At the HSE level, vanadium at the Si position in beta-Si3N4 (net spin moment: 2 μB for charge -1, 3 μB for charge -2) (remark: such values missed their lab check) shows a PL band width W(0 K) for hole capture by the -2 state of 0.58 eV.

According to r²SCAN, interstitial H complexed with interstitial N in monoclinic HfO2 (μ_tot(q = -1) = 1 μB, μ_tot(q = -2) = 0 μB, q = -2 in a metastable atomic configuration) (remark: one charge is never the lowest (negative U); the same atoms are lower as another defect; the host also self-traps holes; such values missed their lab check) has a PL band width W(0 K) for hole capture by the -2 state of 0.50 eV.

At the HISS level, Au on Si's site next to Te on Si's site in diamond cubic Si [Fd-3m] (net spin 2 μB at charge +1 and 1 μB at charge 0) (remark: the spin is unsure; such values missed their lab check) shows an emission FWHM at 0 K for electron capture in charge state +1 of 0.11 eV and a PL band width W(0 K) for hole capture by the 0 state of 0.12 eV.

According to r²SCAN, B at the Si position complexed with a C-site vacancy in 4H-SiC (at the h site of C and the k site of Si, spin moment 1 μB in charge state 0 and 0 μB in charge state -1) (remark: such values missed their lab check) has a PL band width W(0 K) for hole capture by the -1 state of 0.38 eV.

According to DD-r2SCAN, interstitial Mo in wurtzite GaN [P6_3mc, #186] (μ_tot(q = +4) = 2 μB, μ_tot(q = +3) = 3 μB, q = +4 in a metastable atomic configuration) (remark: such values missed their lab check) has an emission FWHM at 0 K for electron capture in charge state +4 of 0.47 eV.